Formula; Space group; Functional; Remark; Electron effective mass [mₑ]
rubidium potassium magnesium hydride (RbKMgH4); I4mm; r2SCAN; -; 0.47
indium gallium aluminum oxide (InGaAl2O6); R3m; N12; -; 0.33
ordered SnS0.25Se1.75; P3m1; r2SCAN+D3(BJ); -; 0.35
SrMg2P2O8; R-3; MGGAC; -; 0.44
Ba2SiS4; P2_1/m; PBEsol; -; 0.90
HgGaAlTe3Se; P1; TASK; -; 0.20
Ag4HF3; Pm-3m; r2SCAN; -; 0.46
tin platinum sulfide (SnPtS4); Imma; PBEsol; -; 0.44
Li2ZrGeN2O2; Pmm2; PBEsol; -; 0.30
cesium aluminum chloride (Cs2AlCl5); P4/mmm; PBEsol; -; 0.57
Na3TeO4Cl; P-43m; PBEsol; doubtful: two programs disagree under PBEsol; 0.52
Hg3TeS2; C2; rVV10+U; -; 0.73
sodium lithium cesium sulfide (NaLiCs2S2); C2/m; r2SCAN; -; 0.34
HfOsIrAl intermetallic; F-43m; r2SCAN; doubtful; 0.40
In4AlP5; R3m; PBEsol; -; 0.08
Mg4GeTe3S2; Cm; r2SCAN; -; 0.37
Mg3ScGaO6; R3m; r2SCAN+D3(BJ)-ATM; -; 0.52
strontium palladium hydride (SrPdH6); R-3m; r2SCAN; -; 0.37
B3N2P; R32; r2SCAN+rVV10; doubtful; 0.96
Ca2CuInS4; I-42m; LDA; -; 0.22
LaSeF; R-3m; TASK; -; 1.10
ordered Sn0.5Si2.5N4; Pm; MVS; -; 0.51
ordered Mg0.6Zn0.4Se; C2/m; MS0; -; 0.28
SnPbHgO2Cl2; Cm; PBEsol; -; 0.52